DFT results

formula; case; method; remark; ΔG° at 25 °C [kJ/mol]
aqueous conversion of [Bi(OH)3] (trigonal pyramidal, singlet) to [Bi(OH)3(H2O)] (seesaw, singlet); equation balanced using liquid H2O; ωB97M-V/SMD//B3LYP-D4 with no outer waters; not checked against measurements; 8.3
aqueous conversion of [Co(C2H4NO2)(H2O)4]⁺ (octahedral, quartet, ligand bound by 1 amine N and 1 carboxyl O) to [Co(C2H4NO2)(H2O)3]⁺ (trigonal bipyramidal, quartet, ligand bound by 1 amine N and 1 carboxyl O); "balanced by liquid water; ligand, in any protonation state: glycinate"; ωB97M-V/SMD//B3LYP-D4 with no outer waters; not checked against measurements; 18.1
aqueous conversion of [Ru(OH)5(H2O)]⁻ (octahedral, triplet) to [Ru(OH)5]⁻ (trigonal bipyramidal, singlet); equation balanced using liquid H2O; LC-ωPBE-D3(BJ)/SMD//B3LYP-D4 with no outer waters; not checked against measurements; 21.9
aqueous conversion of [VO2Cl(H2O)3] (octahedral, singlet) to [VOCl(OH)2] (tetrahedral, singlet); equation balanced using liquid H2O; ωB97M-V/SMD//B3LYP-D4 with 12 explicit outer waters and a learned potential's vibrations; "not checked against measurements; unsure by about 10 kJ/mol"; 3.0
aqueous conversion of [Hf(C2H5NO2)(OH)2(H2O)3]²⁺ (distorted pentagonal bipyramidal, singlet, ligand bound by 2 carboxyl O, protonated at amine N) to [Hf(C2H5NO2)(OH)2(H2O)3]²⁺ (octahedral, singlet, ligand bound by 1 carboxyl O, protonated at amine N); ligand, in any protonation state: glycinate; r2SCAN-D4/SMD//B3LYP-D4 with no outer waters; not checked against measurements; -5.8
the aqueous conversion of [Co(SO4)(H2O)5]⁺ (octahedral, singlet, ligand bound by 1 sulfuryl O) to [Co(HSO4)(OH)(H2O)4]⁺ (octahedral, quintet, ligand bound by 1 sulfuryl O, protonated at sulfuryl O); "balanced by liquid water; ligand, in any protonation state: sulfate"; PBE0-D3(BJ)/SMD//B3LYP-D4 with no outer waters; not checked against measurements; 7.5
aqueous conversion of [Ag(C3H4N2)(H2O)2]⁺ (T-shaped, singlet, ligand bound by 1 ring N, protonated at ring N) to [Ag(C3H4N2)(H2O)]⁺ (linear, singlet, ligand bound by 1 ring N, protonated at ring N); "balanced by liquid water; ligand, in any protonation state: imidazole"; ωB97M-V/SMD//B3LYP-D4 with no outer waters; not checked against measurements; -7.9
the aqueous conversion of [Zn(C7H6N2)(H2O)5]²⁺ (octahedral, singlet, ligand bound by 1 ring N, protonated at ring N) to [Zn(C7H6N2)(H2O)3]²⁺ (tetrahedral, singlet, ligand bound by 1 ring N, protonated at ring N); "balanced by liquid water; ligand, in any protonation state: benzimidazole"; LC-ωPBE-D3(BJ)/SMD//B3LYP-D4 with no outer waters; not checked against measurements; 4.6